{"compound": "zinc-blende GaAs", "space_group": "F-43m", "system": "Ni on Ga's site, charge -1, 2 unpaired electrons", "method": "DFT (PBEsol)", "remark": "its small supercell probably lowers the symmetry; from a small supercell, whose images affect the defect strongly; sensitive to a small gap between the defect's levels", "radial force constant kr between Ni and each of its 4 nearest As neighbours [eV/Å²]": 5.7}